O$_8$Sr$_6$Zr [Fm$\bar{3}$m] by r²SCAN -> crystal density 4.74 g/cm3, energy relative to competing phases 19 meV/atom, cohesive energy 5.76 eV/atom
GaNZr$_3$ [Cmcm] by isotropic Eliashberg theory in r2SCAN -> superconducting transition temperature from isotropic Eliashberg theory 0.4 K
AuIrPt$_2$ [P4/mmm] by G0W0@r2SCAN -> G0W0 electron lifetime at 2 eV 4.6 fs, G₀W₀ IMFP for 2 eV electrons 5.8 nm, G₀W₀ IMFP for 5 eV electrons 2.7 nm, inelastic lifetime τ of 2 eV holes in the G0W0 approximation 3.6 fs, G0W0 hole inelastic mean free path at 2 eV 1.7 nm
Lu3Au3Sb4 [I-43d] by AMSET without the carriers' screening of phonons (r2SCAN's bands fitted to HSE06's, with spin-orbit coupling) -> fraction of electron scattering due to polar phonons in the pure crystal at 600 K 91 %, thermoelectric power factor (PF) anisotropy ratio, best/worst axis, with electron doping optimised for the best axis (AMSET, T = 600 K) 1.0, AMSET power factor at 600 K and optimal electron doping along the most favourable axis 73.7 μW/(cm K²), electrical conductivity at an electron concentration of 10¹⁹ cm⁻³ and 600 K (AMSET) 219 S/cm, AMSET carrier mobility at an n-type doping level of 10¹⁹ cm⁻³ and T = 600 K 136 cm²/Vs